DFT results

* bare Cu(111) slab, surface Cu atom (bonded to 9 Cu, and to O of the adsorbate; 0.1 Å above the adsorbate-free surface's top heavy atom; one of 3 alike) beside intact adsorbed HO2, surface coverage 1.14 nm⁻²: RPBE ΔSCF on r²SCAN+rVV10 geometries (remark: at best metastable, as a reacted form is lower) core-level Cu 2p3/2 binding energy (from the Fermi level, calibrated to one measured line) 932.44 eV, core-level Cu 2p3/2 binding-energy shift (relative to the substrate's own line) -0.37 eV